Computed values

* rhombohedral Zn3Li (R32): r²SCAN net spin moment 0.00 Bohr magnetons per atom